Simulation summary

## gas-phase reaction ZrCp2Me2 → ZrCpMe2 + Cp
CCSD(T)//PBE0-D3(BJ) results
remark: not checked against measurements
enthalpy of bond dissociation at 298 K: 442.4 kJ/mol

## methylated a-SiO2 (SiOCH model) with 2.8 Si-CH3 and 1.4 OH per nm², reaction O-H* + AlCl3 → O-AlCl2* + HCl, surface cell area 1.45 nm², p = 10 Pa
transition-state theory on r2SCAN+rVV10 results
remark: this method missed its lab check on sticking probabilities; a lower path may exist; one patch of a glass that a learned potential made; the slab may have a lower form
lg(r_net / s⁻¹) per site, competing pathways excluded, T = 150 °C: 3.4
lg(r_net / s⁻¹) per site, competing pathways excluded, T = 250 °C: 4.3
lg(r_net / s⁻¹) per site, competing pathways excluded, T = 350 °C: 4.2
lg(r_net / s⁻¹) per site, competing pathways excluded, T = 450 °C: 4.0

## Zr (space group P63/mmc), I1 stacking fault on (0001), under 3% tensile strain along the plane's normal, counting the work against that constant stress
PBEsol on r2SCAN geometries results
remark: not checked against measurements
planar fault energy: 147 mJ/m²

## low-density non-crystalline InGaZnO4 (mass density 5.24 g/cm³), O atom (bonded to 1 In, 1 Ga and 1 Zn; to 1 In, 1 Ga and 2 Zn without the defect; 3.94 Å from the defect) at an O vacancy holding one H (charge -1; as H on metal; the missing O was bonded to 2 In and 1 Ga; nearest metals Ga at 1.8 Å, In at 2.2 Å, In at 2.5 Å, Ga at 3.2 Å and In at 3.5 Å)
DFT (r2SCAN) results
remark: such values missed their lab check; a learned potential made the glass; metals trap two of the electrons, and in HSE06 such forms are almost never as stable as charge +1; includes a lasting rearrangement of the glass
¹⁷O C_Q: 3.90 MHz
electric-field-gradient (EFG) asymmetry η: 0.52